Simulation summary

* RbVS3 [Cmc21]: r2SCAN+rVV10 first-neighbor distance r(V–S) 2.09 Å, first-neighbor distance r(Rb–S) 3.29 Å
* Cs3NaIrO4 [C2/c]: r²SCAN conduction-band effective mass 15.00 m₀
* Cs2LiGaBi2 [Ibam]: r2SCAN+rVV10 formation energy -0.53 eV atom⁻¹
* C16H17ClO [P-1]: r2SCAN+rVV10 shifted to the HSE06 gap long-wavelength refractive index 1.78, clamped-ion dielectric permittivity ε(∞) 3.17, refractive index at a wavelength of 589 nm 1.83, long-wavelength birefringence 0.367, birefringence at 589 nm 0.434, Abbe no. 21
* NdCuSn [P63mc]: r²SCAN C11 151 GPa, C12 53.5 GPa, C13 54.5 GPa, C33 86.6 GPa, C44 62.6 GPa
* La2CuAu4Al3 [P-4m2]: r²SCAN La 5d PDOS at EF (states/eV/La atom) 0.87, La 4f PDOS at EF (states/eV/La atom) 0.086, Cu 3d PDOS at EF (states/eV/Cu atom) 0.11, Au 5d PDOS at EF (states/eV/Au atom) 0.092, Al 3p PDOS at EF (states/eV/Al atom) 0.54
* Cs2HgF4 [I4/mmm]: r²SCAN bulk modulus K 34 GPa
* Y2TiPt2In3 [Amm2]: r²SCAN mean net atomic charge of Y from Bader analysis 1.66 e, mean net atomic charge of Ti from Bader analysis 1.44 e, mean net atomic charge of Pt from Bader analysis -1.82 e, mean net atomic charge of In from Bader analysis -0.37 e
* LaI4 [P-1]: r2SCAN+rVV10 formation energy -1.39 eV atom⁻¹
* C15H9Br2NO3 [P-1]: HSE calculated direct band gap 2.54 eV, calculated band-gap energy (incl. SOC) 2.49 eV
* Ag6ZnAl5 [C2/m]: r²SCAN bulk resistivity times mean free path along the axis where the product is largest 15.1 ×10⁻¹⁶ Ω m²
* IrPSe [Pbca]: r²SCAN mh* (∥ c) 0.54 m₀, hole effective mass along b 0.64 m₀, hole effective mass along a 0.81 m₀
* TiCu2Zn3 [P63/mmc]: r²SCAN Ti 3d PDOS at EF (states/eV/Ti atom) 1.55, Cu 3d PDOS at EF (states/eV/Cu atom) 0.084, Zn 3d PDOS at EF (states/eV/Zn atom) 0.010
* ZrNb2As [Cmcm]: r²SCAN modulus of the niobium nuclear quadrupole coupling e²Qq/h 41.4 MHz, highest-frequency Nb NQR line 6.76 MHz, electric field gradient (EFG) Vzz at arsenic nuclei 2.21 ×10²¹ V/m², η of the EFG at As 0.17, modulus of the arsenic nuclear quadrupole coupling e²Qq/h 16.6 MHz, highest-frequency As NQR line 8.34 MHz
* TlSrInTe3 [Cmcm]: r2SCAN+rVV10 Te 5s electron count per atom (filled states) 1.8, occupied Te 5s band centre relative to the VBM -10.29 eV, Te 5p electron count per atom (filled states) 4.6, occupied Te 5p band centre relative to the VBM -1.60 eV
* C40H20F8N4O8 [P-1]: r2SCAN+rVV10 mean atoms-in-molecules (AIM) basin volume for C 9.2 Å^3, mean atoms-in-molecules (AIM) basin volume for H 5.1 Å^3, mean atoms-in-molecules (AIM) basin volume for O 16.8 Å^3, mean atoms-in-molecules (AIM) basin volume for N 14.1 Å^3, mean atoms-in-molecules (AIM) basin volume for F 15.3 Å^3
* C2H4CdCl2N4 [P21/c]: r2SCAN+rVV10 H 1s electron count per atom (filled states) 0.5, occupied H 1s band centre relative to the VBM -7.48 eV, Cl 3p electron count per atom (filled states) 5.7, occupied Cl 3p band centre relative to the VBM -1.33 eV
* YSn4 [Imma]: r²SCAN perceptual lightness L* 89, a* 1, b* (CIELAB color) 3, C*ab 3
* CaCr4S8 [R-3m]: r²SCAN Ca 3d PDOS at EF (states/eV/Ca atom) 0.024, Cr 3d PDOS at EF (states/eV/Cr atom) 0.60, S 3p PDOS at EF (states/eV/S atom) 0.42
* BaMg2Bi2 [P-3m1]: r2SCAN+rVV10 shifted to the HSE06 gap refractive index for 589 nm light polarised normal to the c axis 4.22, refractive index n in the crystallographic c direction at λ = 589 nm 4.65
* LaYNi2 [Amm2]: r²SCAN Ni 3d electron count per atom (filled states) 8.9, barycentre of the filled part of the Ni 3d band referenced to the Fermi energy -1.79 eV
* NaAgTiBr6 [P312]: r2SCAN+rVV10 modulus of the bromine nuclear quadrupole coupling e²Qq/h 132 MHz, highest-frequency Br NQR line 71.4 MHz
* C8H7N3O3S [P-1]: r2SCAN+rVV10 calculated E_gap 2.30 eV
* LaZnSbS [R-3m]: r2SCAN+rVV10 first-neighbor distance r(Zn–Sb) 2.74 Å, first-neighbor distance r(La–S) 2.78 Å